Calculated properties

Al impurity in cubic RuTi (Pm-3m) (rich limits set by the pure elements or spontaneous vacancies, ignoring other compounds) was studied in r2SCAN (remark: this method missed its lab check; this route is in doubt), where its equilibrium activation energy Q for diffusion via Ru vacancies in the Ru-rich limit, measured from its lowest-energy site equals 10.33 eV, its equilibrium activation energy for diffusion by the Ti vacancy mechanism, relative to its most stable site (Ru-rich limit) equals 5.03 eV, its equilibrium activation energy for diffusion by the Ru vacancy mechanism, relative to its most stable site (Ti-rich limit) equals 5.49 eV and its equilibrium activation energy Q for diffusion via Ti vacancies in the Ti-rich limit, measured from its lowest-energy site equals 6.97 eV.

Within r2SCAN, Pd impurity in cubic RuAl (Pm-3m) (rich limits set by the pure elements or spontaneous vacancies, ignoring other compounds) (remark: this method missed its lab check) is found to have an equilibrium activation energy Q for diffusion via Ru vacancies in the Ru-rich limit, measured from its lowest-energy site of 3.92 eV and an equilibrium activation energy for diffusion by the Ru vacancy mechanism, relative to its most stable site (Al-rich limit) of 2.50 eV.